DFT results

With r2SCAN, we obtain for Hf located at the Σ7 (321)[1̄11] symmetrical tilt grain boundary in body-centred cubic Mo (Mo substitutional site, 3.3 Å off the boundary plane, 1 solute/0.93 nm²) (remark: this method missed its lab check) an E_seg relative to a substitutional site in bulk Mo (negative if bound) of 0.12 eV.